Nb2SbS10 in P2_12_12, no. 18
functional: HSE06
valence-band DOS effective mass md* from HSE06: 7.09 m0
valence band complexity factor Nv*K* from HSE06: 2.4
HSE06 hole effective mass along the lightest direction: 2.08 m0
HSE06-calculated hole mass mh along the highest-mass direction: 42.78 m0
minimum vertical separation between the two highest valence bands near the VBM (HSE06): 0.00 eV
assured Nv*K* for holes (HSE06): 2.4

AgAlSeS in I2_12_12_1, no. 24
functional: HSE06 with spin-orbit coupling where it matters, at 300 K
valence-band DOS effective mass md* from HSE06: 1.71 m0